{"compound": "a-InGaZnO₄ (cooling rate 3 K/ps)", "system": "O atom (bonded to 3 In; 3.20 Å from the defect) at an O vacancy (charge 0; the missing O was bonded to 1 In and 2 Ga; nearest metals Ga at 1.5 Å, Ga at 1.7 Å, In at 2.4 Å, In at 3.2 Å and Ga at 3.6 Å)", "method": "DFT-r2SCAN", "remark": "not checked against measurements; a learned potential made the glass; with the core hole its sign may differ", "initial-state O 1s binding-energy shift (relative to its element's mean in the defect-free film) [eV]": -0.55, "initial-state O 1s binding-energy shift (relative to the same atom without the defect) [eV]": 0.15}